Within PBEsol on HSE06 geometries, the Al–P complex (Al_Si–P_Si) in sinoite (Si2N2O) (charge -1, spin 1/2, about C1 symmetry, nucleus: P with 1 O at 1.61 Å and 3 N at 1.71 to 1.89 Å, part of the defect and with the most spin) (remark: this charge is never the stable one; the isotropic part lacks core polarization; in a test radical the isotropic part was over 25% off the all-electron value) is found to have an A_iso(³¹P) of 2730 MHz and an axial hyperfine parameter b of phosphorus-31 (with A∥ = a + 2b) of 101 MHz.

Within DFT-r2SCAN, ZnS (F-43m) (in tension along [100], other stresses relaxed) is found to have a ΔV/V0 at 30% tensile strain of 11.9 %.

A C atom (in C16H41HfN4; bonded to 3 H and C; one of 8 alike) of reacted Hf(NEt2)4 (turned into C16H41HfN4 (with H from the slab, on O)) on hydroxylated monoclinic ZrO2(-111), with 4.5 bridging OH per nm² (coverage 0.56 per nm²) was studied in PBEsol ΔSCF on r2SCAN+rVV10 geometries (remark: not checked against measurements; other products may be lower), where its core-level C 1s binding-energy shift (relative to C bonded to 3 H and C in gaseous Hf(NEt2)4) equals -0.32 eV.

Zr on Ga's site next to interstitial O in β-Ga2O3 (C2/m) (charge 0, spin 1/2, on the Ga site with 6 O at a mean 2.00 Å, about C1 symmetry, nucleus: Ga with 5 O at 1.86 to 2.00 Å, 2.0 Å from the atom with the most spin) was studied in DFT-HSE06 (remark: this charge is never the stable one; the isotropic part lacks core polarization), where its gallium-69 hyperfine parameter along the principal axis of weakest coupling equals -88.2 MHz, its ⁶⁹Ga A-tensor eigenvalue of intermediate magnitude equals -91.2 MHz and its largest-magnitude principal value of the ⁶⁹Ga hyperfine tensor equals -96.6 MHz.

an extra Ir atom in organosilicate glass (SiCOH) with CH2 as a quarter of its bridges (mean over cells' lowest sites) was studied in DFT-r2SCAN (remark: not checked against measurements; the glass is a bond-switching model; an electronic state is unsure; inside a band), where its (3+/2+) level relative to the valence band maximum equals -1.00 eV and its (2+/+) level relative to the valence band maximum equals -0.80 eV.

Within HSE06-D3(BJ)//r2SCAN+rVV10, the etch step (*NH)SiF2(CH3) + HF(g) → *NH2 + SiF3(CH3)(g) (HF breaking the last Si-N back bond) on hydroxylated (101) face of α-cristobalite (SiO2) bearing 4.9 Q³ silanols per nm² (1.63 nm² cell) (remark: r2SCAN+rVV10 missed its lab check on barriers) is found to have an activation energy Ea with respect to the adsorbed reactant state of 0.55 eV, a transition-state energy relative to the separated reactants of 0.07 eV, a reverse barrier from the adsorbed products of 1.01 eV and a largest forward energy span between any two states of the reaction profile, including desorption of 0.55 eV.

Within r2SCAN+rVV10, the reaction Si-N + H2 → Si-H + H-N of one molecule with one Si-N bond in hydrogenated amorphous silicon carbonitride (SiCN:H) with 21% H (modelled as Si46N32C26H28) (at one 1.79 Å bond picked as typical, with the attacked Si bonded to 4 N, and the leaving N to 3 Si at angles of 115° and 124° to the bond, at the transition state) (remark: the glass is a bond-switching model) is found to have a QTAIM charge of the attacked Si center of 2.95 e, a Bader charge on the leaving N atom of -2.13 e, a Bader charge of the molecule's attacking hydrogen of -0.49 e and a Bader charge of the transferred hydrogen of 0.32 e.

Within r2SCAN ΔSCF on HSE06 geometries, a Si atom (bonded to 3 O at 1.63 to 1.65 Å and 1 Si at 2.39 Å; 1.4 Å from the defect's centre; 4.1 Å into the amorphous SiO2 from the interface) at an O vacancy (charge 0; 3.0 Å into the amorphous SiO2 from the interface) in a stack of orthorhombic Hf0.5Zr0.5O2(100) on amorphous SiO2 (remark: atoms' shifts narrowly missed their lab check; one small model of the interface; the alloy is an ordered stand-in; the frozen core made Si's shifts 12% too large in test molecules) is found to have a Si 2p binding energy shift with respect to the same atom without the defect of -0.69 eV.

As on N's site next to Ca on Ga's site in wurtzite GaN (P63mc) (charge +2, spin 1/2, about C1 symmetry, nucleus: Ca with 6 N at 2.17 to 2.65 Å and 2 Ga at 2.55 to 2.66 Å, part of the defect, 2.76 Å from the atom with the most spin) was studied in r2SCAN on HSE06 geometries, where its calcium-43 NQCC equals 3.19 MHz and its net spin within the atom's Voronoi cell equals 0.019 electrons.

Within HSE06-D3(BJ)//r2SCAN+rVV10 with a ωB97M-V cluster correction, the etch step (*N)3Si(NH2) + HF(g) + H2O(g) → (*N)3SiF + H2O(g) + NH3(g) (HF replacing NH2, with H2O as the proton's relay) on (10-10) face of beta-Si3N4 carrying 4.5 NH2 and 4.5 NH groups per square nanometer (1.32 nm² cell) (remark: r2SCAN+rVV10 missed its lab check on barriers; a proton is already shared or passed in the adsorbed state) is found to have an activation energy Ea with respect to the adsorbed reactant state of 0.82 eV.

CH3OH* dissociation into CH3* and OH* on Mo(110) with 2.9 preadsorbed (CH3)3CN per nm² (1.75 nm² cell) was studied in harmonic transition-state theory on r2SCAN+rVV10//rev-vdW-DF2 (remark: the same calculation in rev-vdW-DF2 missed its lab check on clean surfaces' barriers; a structure isn't fully relaxed; a lower path, on which other bonds change too, may exist), where its log10 of the forward rate coefficient in s⁻¹ at 200 °C equals 3.0, its log10 of the forward rate coefficient in s⁻¹ at 300 °C equals 4.9, its log10 of the forward rate coefficient in s⁻¹ at 400 °C equals 6.3, its log10(k_rev/s⁻¹) at 300 °C, per site at unit coverages equals -15.7 and its log10 of the reactive sticking probability at 300 °C, assuming no blocking by the layer equals -7.0.

Within HSE06 on r2SCAN geometries, Si-doped InAlP2 (P-4m2, 1.4×10²¹ cm⁻³, 12.5% of Al sites substituted) (ordered alloy, periodic array of neutral dopants, at the undoped r2SCAN lattice, no spin-orbit coupling) (remark: not checked against measurements) is found to have a Fermi level position above the conduction band edge of the undoped host in the rigid-band approximation (RBA) at the same electron count of 0.415 eV and a density of states at EF with the host bands unperturbed and EF shifted to give the same electron concentration of 6.9e+21 per eV per cm³.

substitutional In on the Si site 4.5 Å below the Mo/Si-terminated (110) surface of tetragonal MoSi2 was studied in r2SCAN+rVV10 on rescaled rev-vdW-DF2 geometries (remark: the same calculation in rev-vdW-DF2 missed its lab check on pure metals), where its E_subst for In replacing Si, with μ(In) = E(InH3, gas) − (3/2)E(H2, gas) and μ(Si) = E(solid Si) per atom equals 0.30 eV.

Within r2SCAN on HSE06 geometries, a substitutional Pt atom (Pt_Ge) in diamond-cubic Ge (at the measured lattice, charge -1, spin 1/2, about Cs symmetry, nucleus: Pt with 4 Ge at 2.37 to 2.39 Å, part of the defect and with the most spin) (remark: transition-metal guests' couplings missed their lab check; sensitive to the k-mesh; rough, as it's sensitive to the k-mesh; the orbital term is left out, and may be large; in a test radical the isotropic part was over 25% off the all-electron value) is found to have an axial component (A∥ − A_iso)/2 of the ¹⁹⁵Pt hyperfine tensor of 199 MHz.

The O–vacancy complex (O_i–V_Zr) in Zr3Al (Pm-3m) was studied in RPBE (remark: not checked against measurements), where its relative formation energy of O (most stable site = 0) under extreme Zr-rich conditions, at which a native defect forms at no energy cost equals 1.66 eV, its relative formation energy of O (most stable site = 0) under extreme Al-rich conditions, at which a native defect forms at no energy cost equals 1.27 eV and its formation energy above that of the most favorable O site, for chemical potentials at the middle of their allowed range equals 1.47 eV.

inward diffusion of F at the stepped Rh(211) surface (1.4 F atoms/nm², from its most stable site on the surface to that up to 2.15 Å deep) was studied in r2SCAN+rVV10 + harmonic transition-state theory on rescaled rev-vdW-DF2 geometries and vibrations (remark: not checked against measurements; the slab may have a lower magnetic state; the saddle leads to a state with a displaced host atom), where its log₁₀ rate constant (s⁻¹) at 200 °C equals -33.1, its log₁₀ rate constant (s⁻¹) at 300 °C equals -25.2 and its log₁₀ rate constant (s⁻¹) at 400 °C equals -19.6.

Within LDA on r2SCAN+rVV10 geometries, a short-circuited Cr(001)/PbZr0.5Ti0.5O3(001)/Cr(001) capacitor with a tetragonal P4mm film (16 cation planes thick, ending in (Zr,Ti)O2 below and PbO above, ordered alloy, bcc Cr strained to fit the film, abrupt single-domain model, polarized away from the top interface) (remark: the same calculation in HSE06 missed its lab check; sensitive to spin; carriers spilled into the film in r2SCAN+rVV10, so barriers and fields reflect a pinned band edge, not the interface; electrons in the film probably pin an interface's barrier) is found to have an electron injection barrier at the electrode from which the polarization points away of 0.14 eV, an electron injection barrier at the electrode to which the polarization points of -0.10 eV, a φBp at the interface where P points from the electrode into the film of 2.20 eV and a hole barrier height for polarization directed toward the interface of 2.44 eV.

Sb_As at the As core of the perfect 60° dislocation in GaAs (F-43m) (Burgers vector 1/2⟨110⟩, line along ⟨110⟩, glide plane (111), core structure: glide set, with a 5/7 ring and a single period, one defect per 16.0 Å of line) was studied in DFT-r2SCAN, where its shortest interatomic distance from Sb in the bulk crystal (charge state 0) equals 2.59 Å, its Löwdin charge of Sb in the bulk, charge state 0 equals 0.22 e and its ΔV_rel (bulk, q = 0) equals 11.3 Å^3.

Within DFT-r2SCAN, an Sn atom inserted into amorphous NbN (relaxed from the largest voids, mean over sites) (remark: this method missed its lab check; a learned potential made the glass; the glass settled further at some sites; single hops understate the barrier to diffusion) is found to have a migration barrier of the lowest-energy single hop, relative to its starting site of 1.91 eV.

Within harmonic transition-state theory on rev-vdW-DF2, the reaction Ru(dmpd)2* → Ru(CH3C(CH2)CHC(CH2)CH2)(dmpd)* + H* on Ru(10-15) precovered with 5.9 O per nm² (1.69 nm² cell, dmpd: 2,4-dimethylpentadienyl) (remark: this method missed its lab check on clean surfaces' barriers; the layer rearranges into a higher form than its reference, and a lower one may exist; the search may have missed a lower arrangement of the layer; may be too fast, as any rise to the separated fragments isn't counted) is found to have a log10 of the forward rate coefficient in s⁻¹ at 200 °C of 8.4, a log10 of the forward rate coefficient in s⁻¹ at 300 °C of 9.2, a log10 of the forward rate coefficient in s⁻¹ at 400 °C of 9.7 and a log10 of the reactive sticking probability at 300 °C, assuming no blocking by the layer of 0.0.

Within r2SCAN ΔSCF, F on S's site next to Ta on Mo's site in 2H-MoS2 (P63/mmc) (2H polytype, at the measured lattice, charge 0, atom: F with 1 Ta at 2.19 Å, 2 Mo at 2.22 to 2.23 Å and 1 S at 2.81 Å, part of the defect) (remark: such values missed their lab check, which had only other elements) is found to have a F 1s core-level binding energy shift relative to substitutional F on the S site in charge state -1 of 2.34 eV, an initial-state contribution to the F 1s core-level shift relative to substitutional F on the S site in charge state -1 of 2.09 eV and a F 1s XPS shift due to final-state effects (referenced to fluorine substituting for sulfur in the -1 charge state) of 0.25 eV.

CN on Al-terminated Ni2Al3(10-11) was studied in RPBE//rev-vdW-DF2 (remark: the same calculation in rev-vdW-DF2 missed its lab check), where its reaction energy to form it from the gases CH4, NH3 and H2 equals 2.33 eV.

An ordered monolayer of the alcohol C8H18O (R-OH → RO* + ½ H2, R = octyl) on bare Cu(100) (3.94 molecules per nm², 1 per cell) was studied in optB88-vdW on rev-vdW-DF2 geometries (remark: not checked against measurements; noisy by about 0.05 eV), where its substrate work function before coating equals 4.82 eV.

Within DFT-r2SCAN, a Zn atom (bonded to 5 O; 3.99 Å from the defect) at an O vacancy (charge 0; the missing O was bonded to 3 In; nearest metals In at 1.6 Å, In at 2.0 Å, In at 2.4 Å, Zn at 3.1 Å and In at 3.5 Å) in a-InZnO (In:Zn = 2:1) (remark: not checked against measurements; a learned potential made the glass; with the core hole its sign may differ) is found to have an initial-state Zn 1s core-level binding energy shift relative to the Zn average in the defect-free film of 0.30 eV and a change in the atom's initial-state Zn 1s binding energy on introducing the defect of 0.14 eV.